La2Zn4InAl3 (space group P-4m2); DFT-r2SCAN; interband ε2 (0.5 eV): 26; interband ε2 (0.75 eV): 24; interband ε2 (1 eV): 27; interband ε2 (1.25 eV): 31; interband ε2 (1.5 eV): 24; interband ε2 (2 eV): 27
BaCuSn2 (space group Cmmm, #65); DFT-r2SCAN; interband ε2 (3 eV): 12; interband ε2 (5 eV): 6.4
TbGa3 (space group Pm-3m); DFT-r2SCAN; interband ε2 (0.5 eV): 55; interband ε2 (0.75 eV): 22; interband ε2 (1 eV): 16; interband ε2 (1.25 eV): 28; interband ε2 (1.5 eV): 43; interband ε2 (2 eV): 34
ZrCu (space group P2_1/m, #11); DFT-r2SCAN; interband ε2 (0.5 eV): 77; interband ε2 (0.75 eV): 63; interband ε2 (1 eV): 46; interband ε2 (1.25 eV): 34; interband ε2 (1.5 eV): 31; interband ε2 (2 eV): 17
MnPtSb (space group F-43m); DFT-r2SCAN; interband ε2 (3 eV): 12; interband ε2 (5 eV): 6.9
HfNi5As (space group P4/mmm, #123); DFT-r2SCAN; interband ε2 (3 eV): 15; interband ε2 (5 eV): 9.2
Zr6C4P (space group Cmcm, #63); DFT-r2SCAN; interband ε2 (3 eV): 13; interband ε2 (5 eV): 9.4
MgMnCu4 (space group F-43m, #216); DFT-r2SCAN; interband ε2 (0.5 eV): 129; interband ε2 (0.75 eV): 64; interband ε2 (1 eV): 42; interband ε2 (1.25 eV): 20; interband ε2 (1.5 eV): 13; interband ε2 (2 eV): 11